Simulation summary

- HgZnTe$_2$(1 0 0) surface (space group Pmn2$_1$, No. 31), 6.6-Å-thick slab: DFT-PBEsol surface energy 0.25 J/m²
- La$_3$Mn$_2$N$_5$(1 0 0) surface (space group Immm, No. 71), 5.4-Å-thick slab: DFT (LDA) (remark: not the ground state; doubtful: it includes the strain energy of another functional's geometry) surface energy 2.06 J/m²
- Cd2Hg2STe3 (space group R3m), (11-20) surface, 9.0 Å film: PBEsol+D3(BJ) (remark: doubtful: it includes the strain energy of another functional's geometry) surface energy 0.46 J/m²
- MgAgSn (space group F-43m), (110) surface, 4.6 Å film: DFT-HSE06 (remark: doubtful: it includes the strain energy of another functional's geometry) surface energy 0.75 J/m²
- Y$_3$Sc$_2$(11-20) surface (space group R-3m, No. 166), 6.8-Å-thick slab: r²SCAN+SOC (remark: doubtful: it includes the strain energy of another functional's geometry) surface energy 1.17 J/m²
- Bi$_2$Ge$_2$O$_7$(1 1 0) surface (space group C2/m, No. 12), 11.3-Å-thick slab: DFT (LDA) (remark: doubtful: it includes the strain energy of another functional's geometry) surface energy 0.69 J/m²
- Cd2Zn3Se5 (space group R3m), (11-20) surface, 6.1 Å film: DFT-PBEsol surface energy 0.38 J/m²
- Hf$_2$BN(1 0 0) surface (space group Cmcm, No. 63), 8.3-Å-thick slab: PET-OMat-S (machine-learned potential) surface energy 2.38 J/m²